Calculated properties

[ωB97X-D3(BJ)] gaseous MoCl5(OSiMe3)⁺, doublet, cation of: pentachloro(trimethylsiloxo)molybdenum (remark: the ion is at best metastable): Hirshfeld charge on the Mo atom = 0.81 e, least positive Hirshfeld charge on one Cl atom = -0.05 e, most positive Hirshfeld charge on one Cl atom = 0.02 e, Hirshfeld charge on the trimethylsiloxo ligand = 0.27 e, Hirshfeld spin population on the Mo atom = 0.00, lowest Hirshfeld spin population on one Cl atom = 0.00